Computed values

trigonal Pb$_{2}$Ba (P-3m1) by r2SCAN+rVV10 -> magnetic moment 0.00 μB/atom